Calculated properties

r²SCAN run on Sc4PtAuAg6 (I4mm) finished: density of states within about 0.4 eV of the Fermi energy = 0.402 states/eV per atom, polycrystalline shear modulus in the Voigt-Reuss-Hill approximation = 41.14 GPa, VRH Young's modulus = 109.5 GPa, C11 = 200.4 GPa, C12 = 35.41 GPa, C13 = 79.98 GPa
AM05 run on SnZn2SeS2 (C2/m, #12), keeping the SnNi2SeS2 lattice finished: density of states within about 0.4 eV of the Fermi energy = 0.176 states/eV per atom
r²SCAN run on AgSbTe (Pnma, #62) finished: density of states within about 0.4 eV of the Fermi energy = 0.123 states/eV per atom, polycrystalline shear modulus in the Voigt-Reuss-Hill approximation = 10.47 GPa, VRH Young's modulus = 28.86 GPa, polycrystalline Poisson's ratio ν (Hill average) = 0.378, isotropic aggregate VP = 2.996 km s⁻¹, isotropic aggregate VS = 1.327 km s⁻¹
GGA-PBEsol run on IrAlO4 (I4_1md, #109), +1% [110] uniaxial strain finished: density of states within about 0.4 eV of the Fermi energy = 0.341 states/eV per atom, ΔE vs. the undeformed cell = 0.443 meV per atom, tension-positive uniaxial stress = 1.603 GPa
TM run on Rh5Co7 (P3m1) finished: density of states within about 0.4 eV of the Fermi energy = 1.086 states/eV per atom, near-EF spin polarization = -21.11 %, largest local magnetic moment (spin contribution) = 1.959 μ_B
r2SCAN+D3(BJ)-ATM run on Ag5PdAl9 (R3), +1.2% biaxial strain in the (10-10) plane finished: density of states within about 0.4 eV of the Fermi energy = 0.257 states/eV per atom
optB88-vdW run on Y12InSn3 (P4/mmm) finished: density of states within about 0.4 eV of the Fermi energy = 1.278 states/eV per atom
GGA-PBEsol run on Pd4ZnO8 (R-3m, #166) finished: density of states within about 0.4 eV of the Fermi energy = 0.559 states/eV per atom
GGA-PBEsol run on La4Ge2SSe (Imma), Imma order with 62% unlike pairs (remark: doubtful) finished: density of states within about 0.4 eV of the Fermi energy = 0.409 states/eV per atom
HSE run on Hf2Nb3AlN6 (Amm2, #38) finished: density of states within about 0.4 eV of the Fermi energy = 0.238 states/eV per atom
DFT-LDA run on MnIrO4 (P2_1, #4), keeping the MnCoO4 lattice finished: density of states within about 0.4 eV of the Fermi energy = 0.471 states/eV per atom, near-EF spin polarization = 28.13 %, largest local magnetic moment (spin contribution) = 2.468 μ_B
WC run on MnPd10 (C2/m, #12) finished: density of states within about 0.4 eV of the Fermi energy = 1.408 states/eV per atom, near-EF spin polarization = 8.45 %, largest local magnetic moment (spin contribution) = 3.814 μ_B
r²SCAN run on Ca3ZrTiRuO9 (Amm2, #38) finished: density of states within about 0.4 eV of the Fermi energy = 0.124 states/eV per atom, near-EF spin polarization = -90.34 %, largest local magnetic moment (spin contribution) = 1.254 μ_B
GGA-PBEsol run on Nb2V2Pt (Pm, #6), Pm chemical order, 52% hetero-pairs finished: density of states within about 0.4 eV of the Fermi energy = 1.097 states/eV per atom, relative energy vs. P2/m ordering = -13.54 meV per atom
r2SCAN+rVV10 run on SnSi4C7 (Amm2, #38), keeping the GeSi4C7 lattice finished: density of states within about 0.4 eV of the Fermi energy = 0.171 states/eV per atom
HSE run on Ga4Al3N4As3 (Imm2, #44) finished: density of states within about 0.4 eV of the Fermi energy = 0.056 states/eV per atom